Simulation summary

model 2 of the a-SiO2/a-InGaZnO4 interface with a nearby O vacancy and added H, 5.7 Å into the amorphous SiO2 from interface 2
functional: HSE06
remark: one site in one model; not checked against measurements
Eb(H) referenced to H interstitial 5.0 Å inside a-SiO2, bound > 0, EF = EC of a-InGaZnO4: 2.01 eV